{"formula": "gaseous InI", "case": "name: indium monoiodide", "xc": "binary-encounter-Bethe (BEB) theory on G0W0 levels//ωB97X-D3(BJ)", "remark": "not checked against measurements", "total electron-impact ionization cross section Q_ion(10 eV) [Å²]": 0.608, "total electron-impact ionization cross section Q_ion(12 eV) [Å²]": 2.09, "total electron-impact ionization cross section Q_ion(15 eV) [Å²]": 4.18, "total electron-impact ionization cross section Q_ion(20 eV) [Å²]": 6.61, "total electron-impact ionization cross section Q_ion(30 eV) [Å²]": 9.23, "total electron-impact ionization cross section Q_ion(50 eV) [Å²]": 10.7}
{"formula": "reaction Hf(NH2)Cp2* → HfCp2* + NH2* on Hf/N-terminated HfN(100)", "xc": "r2SCAN+rVV10//rev-vdW-DF2", "remark": "this method puts whole depositions too far uphill", "ΔEr (each adsorbed species calculated separately) [eV]": 0.51}